1. MgPbSSe (No. 123), using the MgCdSSe cell parameters: WC lowest Γ-point phonon frequency excluding acoustic modes (imaginary reported as negative) 63.69 1/cm
2. F2Ge4KMg2NaO10 (No. 12): SevenNet-l3i5 (machine-learned potential) (remark: without LO-TO splitting) highest-frequency Γ mode without LO–TO splitting 846 1/cm
3. 3R beta-CCuNS (No. 160): WC E_f 0.2 eV per atom
4. Ag3NaSe4Zr (No. 215): DFT (r2SCAN) lowest Γ-point phonon frequency excluding acoustic modes (imaginary reported as negative) 34.14 1/cm, mean high-frequency relative permittivity 5.224, orientationally averaged refractive index in the long-wavelength limit 2.286, birefringence (ne − no) 0.000
5. SiSrZn (No. 109): DFT (PBEsol) (remark: doubtful) ρ0 × λ (∥ c) 69.36 10⁻¹⁶ Ω m²
6. AsCaNa (No. 216): RPA@r2SCAN E_f -1.0 eV per atom
7. Co3Ga2V (No. 123): HSEsol volume 11 Å^3/atom
8. Ga2MgSe4 (No. 111): DFT (LDA) (remark: without LO-TO splitting) highest-frequency Γ mode without LO–TO splitting 312 1/cm